DFT results

the reaction Al(CH3)2* + RhCl(CO)2* → Al(CH3)2Cl* + Rh(CO)2* on Rh(111) / harmonic transition-state theory on r2SCAN+rVV10//rev-vdW-DF2 (remark: the same calculation in rev-vdW-DF2 missed its lab check on barriers; a ligand is bound by another atom than usual; the slab's lower magnetic state isn't used) / log10 of the backward rate constant in s⁻¹ (300 °C, per site at unit coverages): 8.9
SiH2Cl2* → SiHCl2* + H* on Co/Si-terminated CoSi(100) with 1.3 iPr-amd per nm², 1.56 nm² cell, iPr-amd: N,N'-diisopropylacetamidinate / harmonic transition-state theory on RPBE//rev-vdW-DF2 / log10 of the backward rate constant in s⁻¹ (300 °C, per site at unit coverages): 8.0 / log10 of the reaction probability per collision from the gas (300 °C, if the layer doesn't block it): -4.7
the reaction H2O2* → OOH* + H* on Ir(111) precovered with 1.9 (EtCp) per nm², 1.61 nm² cell / harmonic transition-state theory on rev-vdW-DF2 (remark: this method missed its lab check on clean surfaces' barriers; an adsorbed state may be short-lived) / log10 of the backward rate constant in s⁻¹ (300 °C, per site at unit coverages): 9.3
reaction Al(CH3CH(CH2)CH3)3I* → Al(CH3CH(CH2)CH3)2I* + CH3CH(CH2)CH3* on Al-terminated D023-ZrAl3(110) / harmonic transition-state theory on rev-vdW-DF2 (remark: this method missed its lab check on barriers; an earlier saddle may be higher; the saddle is mainly another motion than the bond's breaking) / log10 of the backward rate constant in s⁻¹ (300 °C, per site at unit coverages): 2.0